First-principles data

amorphous In-Ga oxide (In:Ga = 1:5), O atom (bonded to 3 Ga at 1.82 to 1.96 Å), defect-free, quenched sample 3; LAK on r2SCAN geometries (remark: such values missed their lab check; a learned potential made the glass); ¹⁷O NMR quadrupolar coupling parameter C_Q: 4.59 MHz
MoO2(acac)2* → MoO(acac)2* + O* on the Mo(321) surface carrying 5.4 adsorbed Si per nm², 1.67 nm² cell, acac: acetylacetonate; RPBE//rev-vdW-DF2; forward activation barrier from the adsorbed reactant: 0.13 eV; transition-state energy relative to the gas-phase reactant: -1.10 eV
GaN, Ca-S pair (Ca_Ga–S_N), charge +1, spin 1/2, about Cs symmetry, nucleus: S with 3 Ga at 2.23 to 2.24 Å and 1 Ca at 2.53 Å, part of the defect, 3.55 Å from the atom with the most spin; HSE06 hybrid DFT (remark: the isotropic part lacks core polarization); isotropic ³³S hyperfine constant: -0.17 MHz; ³³S axial hyperfine coupling constant b (where A∥ = a + 2b): 0.61 MHz
α-quartz SiO2 (P3221), As on Si's site next to Ga on Si's site, charge -1, spin 1/2, about C1 symmetry, nucleus: O with 1 Si at 1.62 Å and 1 As at 1.75 Å, 1.75 Å from the atom with the most spin; r2SCAN on HSE06 geometries (remark: this charge is never the stable one); ¹⁷O quadrupolar coupling constant CQ: -7.50 MHz; Voronoi spin population of the atom: 0.038 electrons
SiH2I adsorbed on Si-terminated TaSi2(10-12) precovered with 3.9 N(CH3)2 per nm², 1.53 nm² cell; rev-vdW-DF2 (remark: the surface itself rearranges; the layer rearranges into a higher form than its reference, and a lower one may exist; an adsorbed state may be short-lived); nearest surface Ta distance from adsorbate Si: 2.61 Å; shortest bond from adsorbate Si to surface Si: 2.77 Å; nearest surface Si distance from adsorbate H: 1.72 Å; nearest surface Ta distance from adsorbate H: 1.88 Å; max. Si-H bond length (adsorbate): 1.72 Å; d(Si–I) in the adsorbate: 2.56 Å
GaAs, W interstitial defect (W_i), charge +3, spin 3/2, about Td symmetry, nucleus: As with 4 Ga at 2.51 to 2.53 Å and 1 W at 2.81 Å, 2.81 Å from the atom with the most spin, mean of 6 alike; HSE06 hybrid DFT (remark: the isotropic part lacks core polarization; in a test radical the isotropic part was over 25% off the all-electron value); ⁷⁵As principal hyperfine coupling constant of smallest magnitude: -4.01 MHz; ⁷⁵As A-tensor principal value (second largest in magnitude): -15.4 MHz; principal HFCC A(⁷⁵As), greatest in magnitude: 26.9 MHz
cubic diamond (C), vacancy-vacancy pair (v_C–v_C), total magnetic moment 1 μB for q = +1 and 2 μB for q = 0; r2SCAN meta-GGA (remark: the spin is unsure; this method missed its lab check); (1+/0) level relative to the valence band maximum: 0.64 eV; (1+/0) level's depth below the conduction band minimum: 3.71 eV
oxygen interstitial near the heterointerface of an amorphous HfO2 film on amorphous InGa3Zn2O8, 6.3 Å into the amorphous InGa3Zn2O8 from interface 1, bonded to 1 Ga + 1 O at charge +1, bonded to 1 Ga + 1 In + 2 Zn at charge -2, Fermi level at the VBM of amorphous InGa3Zn2O8, against O2 molecules; HSE06 hybrid DFT (remark: one site in one model; not converged with the cell's size; not checked against measurements); E^f (q = -2): 4.98 eV